Simulation summary

Task: estimate the HSE06 result for NaCd₂InSe₄ [I4̄2m] (fixed AgCd₂InSe₄ cell).
Answer: theoretical lowest direct bandgap 2.055 eV

Task: estimate the HSE06+D3 result for Se₂Te [C2] (remark: doubtful: it relaxed to a cell whose proportions differ from the given one's by over 8%).
Answer: theoretical lowest direct bandgap 1.845 eV, G_Hill 9.22 GPa, Young's modulus (Voigt–Reuss–Hill average) 22.43 GPa and ν (Hill average) 0.216

Q: What does r2SCAN+rVV10 give for BaSrHgGe [F4̄3m] (remark: doubtful: the gap is so narrow that the bands may be crossed or inverted)?
A: The theoretical lowest direct bandgap is 0.486 eV.

Q: What does WC give for Pb₄MgS₅ [I4]?
A: The theoretical lowest direct bandgap is 1.201 eV.

Task: estimate the sX-LDA result for CaTiAs₂O₈ [C2/m].
Answer: theoretical lowest direct bandgap 3.889 eV

Q: What does rev-vdW-DF2 give for ordered WSe₁.₂₅Te₀.₇₅ [P3m1] (remark: doubtful: the smearing may have much effect on the result)?
A: The theoretical lowest direct bandgap is 0.513 eV.

Q: What does rev-vdW-DF2 give for C₄H₂₀B₄F₂N₂O₆ [P1̄] (pressurized to 3 GPa)?
A: The theoretical lowest direct bandgap is 3.672 eV.

As measured, unstrained Cu2ZnSiS4 (wurtz-stannite, Pmn21) has a smallest direct gap of 3.48 eV (single crystal, E parallel to c, extrapolated to 0 K, piezoreflectance).
Task: estimate the r²SCAN result for wurtz-stannite Cu₂ZnSiS₄ (uniaxially strained by +1.5% along [010]).
Answer: theoretical lowest direct bandgap 1.836 eV

Q: What does HSE06 give for SiGe₂N₄ [P2₁/m]?
A: The theoretical lowest direct bandgap is 4.576 eV.

Q: What does HSE06 give for Pb₅S₂SeTe₂ [I4mm] (pressurized to 6 GPa)?
A: The theoretical lowest direct bandgap is 0.236 eV.

Task: estimate the SCAN0 result for Sn2Mg2SSe3 [P3m1].
Answer: theoretical lowest direct bandgap 2.632 eV

Task: estimate the HSEsol result for KGaTe₂ [Cccm].
Answer: theoretical lowest direct bandgap 1.829 eV